* RhAl (space group Pm-3m), La migration by the vacancy mechanism, on Rh's site, paired with a vacancy of Rh: PBEsol on r²SCAN geometries (remark: not checked against measurements; may not be converged with the cell's size; the host rearranges differently round the pair and the lone vacancy) solute-vacancy binding energy (positive if they attract) 0.61 eV
* Os-Al compound OsAl (space group Pm-3m), cobalt diffusing by the vacancy mechanism, on Al's site, paired with a vacancy of Al: optB86b-vdW on r²SCAN geometries (remark: not checked against measurements; in the lowest pair an atom of Os has filled the Al vacancy and left its own site empty) solute-vacancy binding energy (positive if they attract) 0.33 eV
* dimolybdenum carbide (space group Pbcn), vanadium diffusing by the vacancy mechanism, on Mo's site, paired with a vacancy of Mo, axes a < c < b: RPBE on r²SCAN geometries (remark: not checked against measurements; a structure wasn't relaxed in its final electronic state) solute-vacancy binding energy (positive if they attract) -0.01 eV
* titanium disilicide (space group Cmcm), molybdenum diffusing by the vacancy mechanism, on Ti's site, paired with a vacancy of Ti, axes a < c < b: DFT-r2SCAN (remark: not checked against measurements) solute-vacancy binding energy (positive if they attract) 0.26 eV